Formula  Space group  System  Theory  Calculated smallest direct gap [eV]
BiRhF6 (bismuth rhodium fluoride)  R-3, No. 148  -  HISS  5.316
ordered Cd0.8Mg0.2Se  I-4m2, No. 119  in the unit cell of Cd4MgS5  HSE06  2.193